Simulation summary

Formula, System, Method, Remark, Shortest Mn-Mn distance within the cluster [Å], Shortest distance to a surface N atom [Å], Net Bader charge on the cluster [e], Net Hirshfeld spin moment on the cluster [μB], Adhesion energy against the free cluster frozen in this shape (positive if bound) [eV]
Mn_3 on clean β-Si3N4(0001), most favorable lying-down configuration, r2SCAN+rVV10, "the surface is metastable, as it has a lower form", 2.60, 1.91, 2.04, 4.8, 10.27